Calculated properties

Task: estimate the r2SCAN meta-GGA result for WRh2Zn (P4/mmm).
Answer: spin polarisation of the current, negative for the minority spin 0.00 %, lowest plasma frequency of any direction 6.18 eV, highest plasma frequency of any direction 6.64 eV, resistivity times mean free path 8.1 10⁻¹⁶ Ω m², resistivity times mean free path, along the best axis 7.6 10⁻¹⁶ Ω m² and resistivity times mean free path, along the worst axis 9.5 10⁻¹⁶ Ω m²

Q: What does HSE06 hybrid DFT give for YScSe3 (Cmcm)?
A: The calculated band gap is 0.9 eV.

Task: estimate the r²SCAN, from the elastic constants result for perovskite bismuth indate (Pna21).
Answer: longitudinal sound speed of a polycrystal 4.41 km/s, shear sound speed of a polycrystal 2.35 km/s and Debye temperature from the elastic constants 321 K

Task: estimate the HSE06 hybrid DFT result for MgHfO3 (magnesium hafnate) (R3c).
Answer: magnetic moment 0.0 μB/atom

Task: estimate the HSE06 hybrid DFT result for Hg2Cd2ZnSe5 (C2).
Answer: calculated band gap 0.9 eV

Q: What does r²SCANh give for scheelite-type CaMoO4 (I41/a)?
A: The formation energy is -2.7 eV/atom.
Experimentally, CaMoO4 (I41/a) has a formation enthalpy of -1541.4 kJ/mol (single crystal, 298 K).

Task: estimate the r2SCAN meta-GGA result for MnFeCo2 (P4/mmm).
Answer: shear modulus 125 GPa and Young's modulus 311 GPa

Q: What does an independent-particle absorption spectrum (r²SCAN, shifted to HSE06's gap) give for CuGaSiSe4 (I-4)?
A: The long-wave birefringence by independent particles is 0.023, the spread of the onset of absorption between polarisations is 0.16 eV, the long-wave refractive index by independent particles is 2.64, the electronic permittivity by independent particles is 6.98 and the calculated height of the onset of absorption above the band gap is 0.03 eV.